| compound | space group | theory | formation energy [eV/atom] |
|---|---|---|---|
| RbVO(SO4)2 | P212121 | DFT-r2SCAN | -1.86 |
| ZnInAlTe3Se | P1 | r2SCAN+rVV10 | -0.59 |
| CaMgPdAg | F-43m | DFT-r2SCAN | -0.41 |
| Fe2Rh4ZnAl | P4/mmm | DFT-r2SCAN | -0.60 |